Simulation summary

LDA predicts that antimony replacing germanium in Mg<sub>3</sub>CuAl<sub>3</sub>Ge<sub>2</sub> (#157) (sublattice concentration 1/6) has a DOS within ~0.4 eV of E<sub>F</sub> of 0.279 states/eV per atom.

SG4 predicts that a neutral Ba vacancy (site 1 of 2) in Ba2AgCu (R3m) (28-atom cell) has a DOS within ~0.4 eV of E<sub>F</sub> of 0.764 states/eV per atom.

HSE06 gives a neutral O interstitial in Ru5CuAl6 (Immm) (24-atom cell) a DOS within ~0.4 eV of E<sub>F</sub> of 0.246 states/eV per atom.

LDA predicts that a neutral tellurium self-interstitial in MnTe<sub>2</sub> (manganese ditelluride) (#63) (supercell size: 24 atoms) has a DOS within ~0.4 eV of E<sub>F</sub> of 0.512 states/eV per atom, a degree of spin polarisation around E<sub>F</sub> of 2.93 %, a total magnetization of the cell of 2.095 μ_B and a maximum spin magnetic moment on a single atom of 3.215 μ_B.

HSE06 predicts that a neutral nickel vacancy in YNi<sub>6</sub>Ge<sub>6</sub> (#162) (supercell size: 39 atoms) has a DOS within ~0.4 eV of E<sub>F</sub> of 0.338 states/eV per atom.

r2SCAN+SOC predicts that a neutral scandium vacancy (site 3 of 3) in Sc<sub>5</sub>BiTe<sub>4</sub> (#71) (supercell size: 30 atoms) has a DOS within ~0.4 eV of E<sub>F</sub> of 0.648 states/eV per atom.

HSE06 gives a neutral carbon interstitial in V<sub>15</sub>Ru (#221) (supercell size: 32 atoms) a DOS within ~0.4 eV of E<sub>F</sub> of 0.975 states/eV per atom.

HSE06 gives Ti<sub>3</sub>TaNb<sub>2</sub>GeSi<sub>2</sub> (#38) a DOS within ~0.4 eV of E<sub>F</sub> of 0.529 states/eV per atom, a VRH shear modulus G of 97.36 GPa, a polycrystalline Young's modulus (Hill) of 248.6 GPa, a highest Gamma-point phonon wavenumber of the calculated cell of 434.7 cm^-1, an enthalpy of mixing ΔH<sub>mix</sub> from the P-62m end members Ti<sub>3</sub>Nb<sub>3</sub>GeSi<sub>2</sub> and Ti<sub>3</sub>Ta<sub>3</sub>GeSi<sub>2</sub> of -0.222 meV per atom and a ν<sub>H</sub> of 0.277.